Simulation summary

r2SCAN + spin-orbit coupling predicts that electrons in the conduction band of n = 3 Ruddlesden–Popper Sr4Ti3O10 has a thermoelectric power (TEP) at 900 K with doping of 1e+18 per cubic centimetre of -648 uV/K, a thermoelectric power (TEP) at 900 K with doping of 1e+19 per cubic centimetre of -450 uV/K, a thermoelectric power (TEP) at 900 K with doping of 1e+20 per cubic centimetre of -254 uV/K and a thermoelectric power (TEP) at 900 K with doping of 1e+21 per cubic centimetre of -98 uV/K. HSE06 predicts that Mg2In2S5 in P-3m1, trigonal has an ε_inf of 5.12, a real part of the refractive index of 2.26, a birefringence Δn of 0.024, a below-gap reflectance of 0.150 and an αel of 27.7 Å³ per formula unit. r2SCAN+U gives NiCo(TeO3)2 in C2, monoclinic (300 K) a frequency ω at which the normalized cumulative κL reaches 50% of 42 1/cm and a frequency ω at which the normalized cumulative κL reaches 90% of 166 1/cm. r2SCAN+rVV10 predicts that Sr3B2Se6 in C2/c, monoclinic (300 K) has a κ_lat of 1.2 W/mK, a monoisotopic lattice thermal conductivity of 1.2 W/mK, a lattice thermal conductivity κL for 100 nm grains of 0.97 W/mK, a thermal diffusivity due to phonons of 0.85 mm²/s, a constant-volume heat capacity of 1.41 MJ/(m³ K) and a heat-capacity-weighted phonon–phonon linewidth in per cent of frequency of 2.4. r2SCAN + spin-orbit coupling predicts that Ag2GeTe3 in Cmc21, orthorhombic (remark: The undoped crystal's own electrons and holes change the coefficient by 10 μV/K or more up to 10¹⁸ per cm³ at 300 K, up to 10¹⁹ at 600 K and up to 10²⁰ at 900 K, and the second set's often at heavier doping and lower temperature too. Those values, of which some even have their sign reversed, hang on the gap, and on giving electrons and holes the same relaxation time. r2SCAN usually makes a gap too narrow. HSE06 gives these bands a gap of 0.44 eV) has an intrinsic electrical conductivity in the c direction divided by the relaxation time at 300 K of 0.12 ×10¹⁸ per Ω m s, an intrinsic electrical conductivity in the c direction divided by the relaxation time at 600 K of 0.89 ×10¹⁸ per Ω m s and an intrinsic electrical conductivity in the c direction divided by the relaxation time at 900 K of 2.7 ×10¹⁸ per Ω m s. PBEsol + spin-orbit coupling predicts that Pt5AlP in P4/mmm, tetragonal has a Tc with μ* = 0.10 of 0.00 K and a Tc with μ* = 0.16 of 0.00 K. r2SCAN gives CaTe2O5 in P21/c, monoclinic a one-dimensional r.m.s. amplitude of vibration of calcium atoms at 0 K of 0.051 Å, a one-dimensional r.m.s. amplitude of vibration of tellurium atoms at 0 K of 0.037 Å and a one-dimensional r.m.s. amplitude of vibration of oxygen atoms at 0 K of 0.064 Å. r2SCAN predicts that Sr3HoRhO6 in R-3c, rhombohedral has a wavenumber of the most intense infrared band of 400 1/cm, an absolute infrared intensity of the most intense band of 1356 km/mol, a total IR intensity of 6413 km/mol and a maximum polar LO phonon wavenumber of 602 1/cm. r2SCAN predicts that L11 PtCu in R-3m has a plasma frequency ωp of 7.2 eV, an RMS Fermi speed of 0.85 ×10⁶ m/s, a N(EF) for both spins of 0.37 per eV per atom, an electron–phonon coupling constant λ of 0.16, a transport e-ph coupling strength (λtr) of 0.16 and a phonon energy at which the cumulative transport electron-phonon coupling reaches half its total of 16 meV. HSE06 + spin-orbit coupling gives electrons in the conduction band of PdIn6Ga2O8 in Fm-3m, cubic a maximum PF/τ at 300 K of 1.8 ×10¹⁰ W/(m K² s), a maximum PF/τ at 600 K of 8.1 ×10¹⁰ W/(m K² s) and a maximum PF/τ at 900 K of 19 ×10¹⁰ W/(m K² s). r2SCAN+U predicts that LaCr3(BO3)4 in R32, rhombohedral has a net magnetization of 0.45 μB per atom. r2SCAN+rVV10 predicts that BaSrTe2 in R-3m, rhombohedral has a one-dimensional r.m.s. amplitude of vibration of barium atoms at 0 K of 0.041 Å, a one-dimensional r.m.s. amplitude of vibration of strontium atoms at 0 K of 0.046 Å and a one-dimensional r.m.s. amplitude of vibration of tellurium atoms at 0 K of 0.042 Å.